First-principles data

RPBE gives an O vacancy near the interface of HfO2/SiO2 on Si0.75Ge0.25(001) strained to Si (2.6 Å into the amorphous SiO2 from interface 1, the upper (001) face of Si0.75Ge0.25 against SiO2, total charge 0, reaction: among the atoms of Si-Si + a free H atom, a step that breaks Si-H and forms Si-Si and Si-H) (remark: one path at one site in one model; not checked against measurements) an energy of the final state relative to the neutral site alone and a free H atom of -2.43 eV.